crystal; symmetry; system; method; result
tetragonal LiB₅O₂N₄; P-4m2, No. 115; -; DFT-HSE06; calculated min. direct gap 6.18 eV
monoclinic Y₂MnBBi; P2/c, No. 13; -; r2SCAN+rVV10; "calculated density 6.98 g/cm3; formation energy ΔEcp relative to the most competing phases 69 meV per atom; atomisation energy per atom 4.82 eV per atom; DOS at EF 0.46 per eV per atom"
monoclinic cadmium cobalt chromium sulfide Cd₇CoCr₂₂S₄₀; Cm, No. 8; -; DFT-r2SCAN; "largest atom-resolved magnetic moment 3.24 μB; μ0M 0.57 T; energy by which FM order is favored over the best competing order -21.6 meV per magnetic atom"
orthorhombic titanium technetium oxide Ti₂TcO₆; Pnnm, No. 58; -; DFT-HSE06; calculated band gap 2.4 eV
RbNa3TiS4; P-43m; -; HSEsol; magnetization M 0.0 μB per atom
orthorhombic iron oxide Fe₁₁O₁₆; Imma, No. 74; couplings: orders-hse06, transition: Néel, kelvin: 300; UppASD on a fit to orders in HSE06; "frequency at the top of the magnon spectrum at 300 K 34.8 THz; spectral width of the highest-frequency magnon peak at 300 K 1.9 THz; T_N used for spin dynamics 1057 K"
tetragonal Zr-Ta-Mn compound Zr₄Ta₁₇Mn₁₆ (001); I4/mmm, No. 139; non-spin-polarized; DFT-r2SCAN; γ_surf 1.3 J m⁻²
trigonal SO; P3₁, No. 144; -; r2SCAN+rVV10; "calculated density 2.00 g/cm3; formation energy ΔEcp relative to the most competing phases 34 meV per atom; atomisation energy per atom 3.73 eV per atom"
triclinic lanthanum aluminum selenide La₂AlSe₅; P1, No. 1; -; r2SCAN+rVV10; average volume per atom 27 Å³/atom
Co2Te3; C2/m; -; r2SCAN+rVV10; average volume per atom 21 Å³/atom
La2Sn2Te; I4/mmm; -; BEEF-vdW; magnetization M 0.0 μB per atom
Pt2TiGe; P63/mmc; -; DFT-r2SCAN; E_f -0.7 eV per atom
orthorhombic Cu₂SiSeO₆; Immm, No. 71; -; r2SCAN+rVV10; "largest atom-resolved magnetic moment 0.27 μB; μ0M 0.00 T; abs(P(EF)) 0.00 %; energy by which FM order is favored over the best competing order -13 meV per magnetic atom"
monoclinic Cr₂O₂(BO₃); C2/c, No. 15; -; r2SCAN+U; E_f -2.3 eV per atom
Cu5AlO4; R-3m; -; DFT-r2SCAN; "calculated density 5.95 g/cm3; formation energy ΔEcp relative to the most competing phases 49 meV per atom; atomisation energy per atom 4.62 eV per atom"
cubic Hf-Ta-Fe compound HfTaFe₄; F-43m, No. 216; -; DFT-r2SCAN; "G-modulus 104 GPa; elastic modulus 260 GPa"
CsCr2F6; Imma; -; DFT-r2SCAN; calculated band gap 0.0 eV
tetragonal calcium magnesium telluride CaMg₄Te₅; I-4, No. 82; -; r2SCAN+rVV10; first-stage gravimetric tellurium release capacity 65.8 %
K2Hg3Sn2; R-3m; (10-11) surface; r2SCAN+rVV10; γ_surf 0.3 J m⁻²
monoclinic GeSe₂S (100); P2₁/c, No. 14; -; DFT-r2SCAN; γ_surf 0.0 J m⁻²
LaVMn2; P4/nmm; -; DFT-r2SCAN; E_f 0.0 eV per atom
trigonal FeV(BO₃)₂; P312, No. 149; -; r2SCAN+U; "largest atom-resolved magnetic moment 4.05 μB; μ0M 0.38 T; energy by which FM order is favored over the best competing order -80 meV per magnetic atom"
ScCrO2; P2/c; -; DFT-r2SCAN; "largest atom-resolved magnetic moment 2.98 μB; μ0M 0.00 T; energy by which FM order is favored over the best competing order -299 meV per magnetic atom"
tetragonal tin vanadium oxide Sn₂VO₄; P4₂/mbc, No. 135; -; DFT-HSE06; calculated band gap 1.4 eV